First-principles data

MnS6V2 (C2/m) was studied in r²SCAN+rVV10, where its elastic constant (C11) equals 51.2 GPa, its elastic constant (C12) equals 22.5 GPa, its elastic constant (C13) equals 45.7 GPa, its elastic constant (C22) equals 148 GPa, its elastic constant (C23) equals 24.2 GPa and its elastic constant (C33) equals 72.9 GPa.